First-principles data

With HISS, we obtain for the (11-20) surface of Ag₂CuAl₂ [R3m] (film thickness 8.6 Å) (remark: doubtful: it includes the strain energy of another functional's geometry) a surface formation energy of 1.02 J m-2.
With HSE06, we obtain for In₂Ga₁₄AsP₁₅ [Pm] a unit-cell parameter a of 7.831 Å, a b-axis lattice constant of 7.831 Å and a lattice constant c of 11.06 Å.
With r²SCAN0, we obtain for O-site C (4-fold site) in fergusonite yttrium orthoniobate [C2/c] (sublattice concentration 1/16) a theoretical largest gap near E_F of 3.392 eV, a theoretical energy gap between occupied and unoccupied states of 3.392 eV, a total spin magnetic moment of the cell of 2 μ_B and a maximum local spin moment of 1.112 μ_B. Experiment gives undoped YNbO4 (C2/c) a band gap of 4.1 eV.
With r²SCAN, we obtain for a 2D sheet of Ni₂Al₂Se₅ [P-3m1] (1 monolayer) (remark: not the ground state; doubtful: it includes the strain energy of another functional's geometry) an enthalpy of formation of -0.61 eV/atom.